Crystal & Functional & Remark & Result & observed \\
\hline
GaN(110) [F$\bar{4}$3m]/Bi$_{4}$Ge$_{3}$O$_{12}$(110) [I$\bar{4}$3d] junction & r2SCAN+rVV10 & - & W$_{sep}$ 1.55 J/m²; d$_{min}$ (film–substrate) 1.86 Å; dipole potential step across the interface 0.75 eV & - \\
Nb$_{4}$N$_{5}$–c-BN(001) interface & r²SCAN & - & areal energy density of the interface 3.33 J/m² & - \\
Si$_{3}$Ge with an a-Si$_{0.6}$Ca$_{0.4}$O$_{1.6}$ overlayer & r2SCAN with hybrid band edges & a learned potential made the glass; this method failed its lab check & electron tunneling barrier 2.541 eV; hole tunneling barrier 4.429 eV & - \\
VIr–GaN(0001) interface & r²SCAN & - & areal energy density of the interface 1.10 J/m² & - \\
SrHfO$_{3}$(010) [Pnma]/GeTe(100) [Fm$\bar{3}$m] junction & r2SCAN+rVV10 & - & W$_{sep}$ 0.95 J/m²; d$_{min}$ (film–substrate) 1.95 Å; dipole potential step across the interface -1.20 eV & - \\
Ni$_{3}$N(10$\bar{1}$1) [P6$_{3}$22]/YSe(100) [Fm$\bar{3}$m] junction & r2SCAN+rVV10 & - & W$_{sep}$ 2.90 J/m²; d$_{min}$ (film–substrate) 2.21 Å; contact potential 1.71 eV & - \\
Hf$_{2}$Cu–AlGaSb$_{2}$(001) interface & r2SCAN with HSE06 band edges & this method failed its lab check & n-type Schottky barrier height 0.28 eV; p-type Schottky barrier height 0.56 eV & - \\
Ge/Si$_{0.59375}$Ge$_{0.3125}$Sn$_{0.09375}$ heterojunction on a (001) Si$_{0.875}$Sn$_{0.125}$ substrate & HSE06 + SOC & - & CBO (Si$_{0.59375}$Ge$_{0.3125}$Sn$_{0.09375}$ relative to Ge) -0.232 eV; VBO (Ge relative to Si$_{0.59375}$Ge$_{0.3125}$Sn$_{0.09375}$) 0.407 eV; calculated band gap of Ge 0.694 eV; calculated band gap of Si$_{0.59375}$Ge$_{0.3125}$Sn$_{0.09375}$ 0.869 eV & - \\
crystalline Mo$_{3}$ZrN$_{4}$/a-ZrO$_{2}$ interface, with 4.5 interfacial O atoms per nm² & r²SCAN & a learned potential made the glass; this method failed its lab check & effective workfunction Φ$_{eff}$ 4.815 eV & - \\
film of CdSnAs$_{2}$(110) [I$\bar{4}$2d] on CuGaTe$_{2}$(110) [I$\bar{4}$2d] & HSE & not checked against measurements & VBO (CdSnAs$_{2}$ relative to CuGaTe$_{2}$) -0.18 eV; CBO (CdSnAs$_{2}$ relative to CuGaTe$_{2}$) -1.20 eV & - \\
film of GaP(110) [F$\bar{4}$3m] on ZnS(110) [F$\bar{4}$3m] & r2SCAN+rVV10 & - & VBO (GaP relative to ZnS) 0.92 eV & the interface of ZnS with GaP: valence band offset 0.83 eV (GaP's edge is the higher) \\
film of AlInAs$_{2}$(100) [P$\bar{4}$m2] [zincblende (110)] on AlGaAs$_{2}$(112) [P$\bar{4}$m2] [zincblende (110)], coincidence cell 4 & r2SCAN+rVV10 with dielectric-dependent hybrid r2SCAN band edges & not checked against measurements & VBO (AlInAs$_{2}$ relative to AlGaAs$_{2}$) 0.14 eV; CBO (AlInAs$_{2}$ relative to AlGaAs$_{2}$) -0.13 eV & - \\
GaN with an a-In$_{0.6}$Si$_{0.4}$O$_{1.7}$ overlayer & r2SCAN with hybrid band edges & a learned potential made the glass & hole tunneling barrier 1.352 eV & - \\
Be–Ga$_{2}$AsP(001) interface & r²SCAN & - & areal energy density of the interface 1.60 J/m² & - \\
film of Ge$_{4}$As$_{2}$Te$_{7}$(0001) [R$\bar{3}$m] on AlF$_{3}$(01$\bar{1}$2) [R$\bar{3}$c] & r2SCAN+rVV10 with HSE06 band edges & - & VBO (Ge$_{4}$As$_{2}$Te$_{7}$ relative to AlF$_{3}$) 8.90 eV & - \\
YIn–ZnO(10$\bar{1}$0) interface & r²SCAN & - & areal energy density of the interface -2.49 J/m² & - \\
film of CdTe(110) [F$\bar{4}$3m] on K$_{2}$PdCl$_{6}$(110) [Fm$\bar{3}$m] & r2SCAN+rVV10 with HSE06 band edges & - & VBO (CdTe relative to K$_{2}$PdCl$_{6}$) 1.98 eV; CBO (CdTe relative to K$_{2}$PdCl$_{6}$) 1.13 eV & - \\
bilayer with SnS$_{2}$ on top of CdI$_{2}$ & r2SCAN+rVV10 with HSE06 band edges & - & CBO (SnS$_{2}$ relative to CdI$_{2}$) -1.368 eV & - \\
Ca$_{2}$Nb$_{2}$O$_{7}$(110) [Fd$\bar{3}$m]/Gd$_{2}$Sn$_{2}$O$_{7}$(110) [Fd$\bar{3}$m] junction & r2SCAN+rVV10 & - & W$_{sep}$ 3.09 J/m²; d$_{min}$ (film–substrate) 1.97 Å; dipole potential step across the interface 0.13 eV & - \\
ML ZrS$_{2}$/Au(100) interface & r2SCAN+rVV10 & - & W$_{ad}$ (unrelaxed) 0.715 J/m²; monolayer–substrate separation 2.538 Å; contact work function 5.170 eV; change in vacuum level upon adsorption of the 2D material 0.134 eV & - \\
film of GeO$_{2}$(101) [P4$_{2}$/mnm] on AgGaS$_{2}$(101) [I$\bar{4}$2d] & r2SCAN+rVV10 with HSE06 band edges & - & VBO (GeO$_{2}$ relative to AgGaS$_{2}$) -2.64 eV; CBO (GeO$_{2}$ relative to AgGaS$_{2}$) -1.16 eV & - \\
AlN(11$\bar{2}$0) [P6$_{3}$mc]/Ta(100) [Im$\bar{3}$m] junction & r2SCAN+rVV10 & an idealized interface; this method failed its lab check & reciprocal of the frozen-ion interface capacitance per unit area -1.2 m²/F; added EOT (electronic response only) -0.4 Å & - \\
FePt(100) [P4/mmm]/HgCdTe$_{2}$(100) [P$\bar{4}$m2] [zincblende (110)] junction & r2SCAN+rVV10 & this method failed a lab check: work of separation & W$_{sep}$ 1.99 J/m² & - \\
Be$_{3}$Mo/a-Al$_{2}$O$_{3}$ interface & r²SCAN & a learned potential made the glass & Φ$_{m}$ of the separated electrode 4.014 eV; W$_{sep}$ (unrelaxed) 2.639 J/m² & - \\
Ag$_{2}$BaS$_{2}$(0001) [P$\bar{3}$m1]/As$_{2}$Te$_{3}$(001) [C2/m] junction & r2SCAN+rVV10 & - & W$_{sep}$ 0.54 J/m²; d$_{min}$ (film–substrate) 2.67 Å; dipole potential step across the interface 0.26 eV & - \\
YC$_{2}$–ZnO(000$\bar{1}$) interface & r²SCAN & - & areal energy density of the interface -2.94 J/m² & - \\
V(110) on TeO2(101) (paratellurite structure) & r2SCAN+rVV10 & the interface didn't stay intact; this method failed its lab check & W$_{sep}$ 4.62 J/m²; adhesion energy W$_{ad}$ (capped at twice the metal's surface energy) 4.62 J/m²; contact angle (CA) 55 deg & - \\
Ni$_{3}$Ge(110) [Pm$\bar{3}$m]/GeSe(100) [Pnma] junction & r2SCAN+rVV10 & - & d$_{min}$ (film–substrate) 2.24 Å; dipole potential step across the interface 0.49 eV & - \\
Pbca HfO2(010) on R-3m CaCN2(01-12) & r2SCAN+rVV10 & - & W$_{sep}$ 1.30 J/m²; d$_{min}$ (film–substrate) 2.17 Å; dipole potential step across the interface 2.06 eV & - \\
CaRe/a-Al$_{2}$O$_{3}$ interface & r²SCAN & a learned potential made the glass & Φ$_{m}$ of the separated electrode 2.754 eV; W$_{sep}$ (unrelaxed) 2.658 J/m² & - \\
P-3m1 Ca(OH)2(0001) on P63/mmc Co(0001) & r2SCAN+rVV10 & this method missed its lab check & zero-frequency relative permittivity of the film in the normal direction 4.30 & - \\
amorphous SiO$_{2}$/largely crystalline HfO$_{2}$ with an oxide layer whose cations are 75% Lu and 25% Sr & r2SCAN with HSE06's opening & a learned potential made the glass & calculated slab E$_{g}$ 4.897 eV & - \\